Computed values

| crystal | symmetry | case | theory | remark | result |
|---|---|---|---|---|---|
| alpha-Si3N4 | P31c | Pd substituting for Si (site 1 of 2), 1 in 12 | HSE06 | - | substitutional energy 8.5 eV |
| Rh-Co-Ni compound RhCo₂Ni | P4mm, no. 99 | (110) facet, 7.2 Å thick layer | rMS-RPBEl | - | electronic DOS in a window of about ±0.2 eV centered on the Fermi energy 1.089 states/eV per atom; spin polarization around the Fermi energy -65.11 %; maximum atom-resolved spin moment 2.076 Bohr magnetons |
| Ta-Mo-Co compound Ta₆Mo₅Co | Immm, no. 71 | (001) facet, 6.7 Å thick layer | WC | doubtful: it includes the strain energy of another functional's geometry | surface energy σ 3.3 J m-2 |
| HfTiNi8 | P4/m | - | optB88-vdW | - | ΔEf -0.3 eV per atom |
| Nb-W compound Nb₁₁W | Immm, no. 71 | neutral Nb vacancy (V_Nb) (site 4 of 5), 36-atom supercell, Nb-rich conditions | r²SCAN | - | formation energy 2.9 eV |
| ordered PbSe₀.₅Te₀.₅ | Pmm2, no. 25 | substitutional P on the Se site (P_Se), 1/8 substitution | PBEsol | - | substitutional energy 1.9 eV |
| Ni-Pd-Au-In compound Ni₂Pd₂Au₃In₂ | Cm, no. 8 | - | PBEsol | - | polycrystalline longitudinal sound velocity 3.963 km s⁻¹; isotropic aggregate VS 1.633 km s⁻¹; Debye temperature from elastic wave velocities 220.4 K |
| Ba-Sn-Bi compound Ba₂SnBi₂ | Cc, no. 9 | substitutional La on the Ba site (La_Ba) (7-fold site), 1/12 substitution | HSE06 | - | calculated energy gap between occupied and unoccupied states 0.000 eV |
| SrAuP | P-6m2 | (11-20) surface, 4.3 Å film | r2SCAN+SOC | - | E_vac − E_CBM 2.7 eV |
| 1T-TiSe₂ | P3̄m1, no. 164 | substitutional Au on the Ti site (Au_Ti), 1/9 substitution | r2SCAN+D3(BJ) | - | a 3.553 angstrom; c-axis length 6.004 angstrom; ⟨d⟩ from the doped site to its 6 NNs 2.619 angstrom; relative variation of the volume per atom 0.367 % |
| barium calcium nickel germanide (BaCaNi₄Ge₂) | P6̄m2, no. 187 | substitutional Mn on the Ni site (Mn_Ni) (6-fold site), 1/16 substitution | r²SCAN | - | a 4.112 angstrom; c-axis length 10.50 angstrom; ⟨d⟩ from the doped site to its 6 NNs 2.479 angstrom; relative variation of the volume per atom 1.326 % |
| Ca4Mg | P-421c | (110) surface, 9.9 Å film | r²SCAN | - | average distance from each atom to its closest neighbor 3.445 angstrom; film thickness measured between the outermost atomic centers 8.737 angstrom; closest atom–atom distance 3.339 angstrom |
| ordered PdSe₀.₂₅S₁.₇₅ | P3m1, no. 156 | - | rev-vdW-DF2 | doubtful: it includes the strain energy of another functional's geometry | mixing energy relative to PdSe₂ and PdS₂ in the P3̄m1 structure 2.399 meV/atom |
| potassium sodium phosphide (KNa₂P) | Fm3̄m, no. 225 | (110) facet, 5.1 Å thick layer | HSE06 | - | average distance from each atom to its closest neighbor 2.923 angstrom; film thickness measured between the outermost atomic centers 3.715 angstrom; closest atom–atom distance 2.821 angstrom |
| Co-Pt-Pd-Ni compound CoPtPdNi | I4̄m2, no. 119 | (100) facet, 7.5 Å thick layer | PBEsol | - | average distance from each atom to its closest neighbor 2.529 angstrom; film thickness measured between the outermost atomic centers 5.790 angstrom; closest atom–atom distance 2.498 angstrom |
| Sc-Ti-In compound ScTi₃In₃ | P6₃/m, no. 176 | (101̄1) facet, 7.8 Å thick layer | r²SCAN | - | surface energy σ 1.4 J m-2 |